Computed values

compound	symmetry	system	theory	calculated Eg^dir [eV]	measured
(010)-oriented TaVO5 surface	P21/m	t_film = 7.5 Å	r²SCANh	2.965	-
AlSb	F-43m	-	PBEsol	1.456	smallest direct gap = 2.22 eV (single crystal, 300 K, p-type, electroreflectance)
ScIn2AlN4	-	(010) film, about 8 Å thick (on the ordered crystal's own axes), with As for the outermost N	HSEsol	1.897	-
(010)-oriented Sc2TiSiO7 surface	Cm	t_film = 8.7 Å	HSE03	5.438	-
(11-20)-oriented ordered HgS0.2Se0.4Te0.4 surface	R3m	t_film = 9.0 Å	PBE	0.652	-
KAlF4	-	(100) film, about 7 Å thick (on the ordered crystal's own axes), with H for the outermost F	HSEsol	7.339	-
NaC (sodium carbide)	I41/acd	(110) surface, t_film = 9.5 Å	PBE0@PBE	5.332	-
SnPtS2Se2	P2/m	sheet, 1L	r²SCAN+rVV10	1.738	-